{"compound": "diffusion of the pair of substitutional Nb and a vacancy on Ni sites along the Σ3 (111)[1-10] symmetric tilt grain boundary in CsCl-type NiAl", "method": "r2SCAN", "remark": "not checked against measurements; the defect's lowest form includes an antisite, and might come apart", "segregation energy from the same defect in bulk NiAl (negative if bound) [eV]": -1.47}